Computed values

According to r2SCAN+SOC, Ti$_2$TaSb (P4$_2$/mmc) has a density of states within about 0.4 eV of the Fermi energy of 1.200 states/eV per atom.
According to r²SCAN, La on the Sr site in SrYGa$_4$ (I$\bar{4}$m2) (1 of 5 replaced) has a density of states within about 0.4 eV of the Fermi energy of 0.509 states/eV per atom.
At the r²SCAN level, neutral antisite Pt on the Cu sublattice (site 2 of 3) in PtCu$_6$ (R$\bar{3}$m) (supercell of 28 atoms) shows a density of states within about 0.4 eV of the Fermi energy of 0.304 states/eV per atom.
At the optB88-vdW level, Sc$_4$BiSb$_2$ (I$\bar{4}$2d) shows a density of states within about 0.4 eV of the Fermi energy of 0.998 states/eV per atom.
According to PBEsol, a neutral missing Pt atom (site 2 of 5) in MnPt$_{14}$Pd (P4/mmm) (supercell of 32 atoms) has a density of states within about 0.4 eV of the Fermi energy of 1.268 states/eV per atom, a spin polarization near the Fermi level of 6.81 % and a largest on-site spin moment of 3.884 μB.
At the HSE12 level, Nb on the Ti site (site 2 of 2) in Ti$_3$GaO (Cmcm) (1 of 18 replaced) shows a density of states within about 0.4 eV of the Fermi energy of 0.396 states/eV per atom.
According to SG4, TiV$_2$NiSi$_2$ (R$\bar{3}$m) has a density of states within about 0.4 eV of the Fermi energy of 1.078 states/eV per atom.
At the r²SCAN level, Sn on the In site in U$_2$Ir$_2$In (P4/mbm) (1 of 6 replaced) shows a density of states within about 0.4 eV of the Fermi energy of 1.285 states/eV per atom, a spin polarization near the Fermi level of 46.36 %, a total magnetization of the cell of 20.79 μB and a largest on-site spin moment of 1.796 μB.
According to BLYP, NiCu$_3$ (C2/m) has a density of states within about 0.4 eV of the Fermi energy of 0.458 states/eV per atom.
At the HSE06 level, Nb substituting for Sc (next to 7 Ga) in Sc4PdGa3 (Pmm2) (1 in 16) shows a density of states within about 0.4 eV of the Fermi energy of 0.546 states/eV per atom.
At the optB88-vdW level, Nb2VCN2 (Pm) shows a density of states within about 0.4 eV of the Fermi energy of 0.505 states/eV per atom.
At the r²SCAN level, Tl on the Al site (site 2 of 2) in ordered Sc$_3$In$_{0.25}$Al$_{0.75}$ (P4/mmm) (1 of 6 replaced) shows a density of states within about 0.4 eV of the Fermi energy of 1.331 states/eV per atom.
According to HSE06, Cl substituting for C in Ti6CSb2 (P-62m) (1 in 6) has a density of states within about 0.4 eV of the Fermi energy of 0.561 states/eV per atom.
According to HSE06, Zr$_4$Ag$_3$AuZn$_8$ (Imm2) has a density of states within about 0.4 eV of the Fermi energy of 0.403 states/eV per atom and a ΔE$_{mix}$ vs. Cmcm ZrAuZn$_2$ and Cmcm ZrAgZn$_2$ of 1.756 meV atom⁻¹.
According to HSE06, neutral antisite Y on the In sublattice in Y$_3$Pd$_2$In$_3$ (P31m) (supercell of 24 atoms) has a density of states within about 0.4 eV of the Fermi energy of 0.472 states/eV per atom.
According to r2SCAN+SOC, Sn on the Ge site (4-fold site) in La$_2$AgZn$_4$Ge$_3$ (C222) (1 of 9 replaced) has a density of states within about 0.4 eV of the Fermi energy of 0.256 states/eV per atom.